Simulation summary

compound, symmetry, functional, mean distance from Ni to its 8 nearest neighbours [Å]
NiCu2Y6Mg3, "Cmmm, #65", r2SCAN, 2.938